Computed values

## gas-phase ligand-exchange reaction TaH2(CH3)Cl2 + BH3 → TaH3Cl2 + BH2CH3
ωB97X-D3(BJ) results
length of the reacting Ta–C bond in the first reactant: 2.12 angstrom
Mayer bond order of the reacting Ta-C bond in the first reactant: 1.11
Hirshfeld stockholder charge of the first reactant's tantalum atom: 0.59 e
bond distance d(B–H) (reactant 2, reacting bond): 1.20 angstrom
MBO of the reacting B–H bond in reactant 2: 0.98
Hirshfeld charge on B in the second reactant: 0.18 e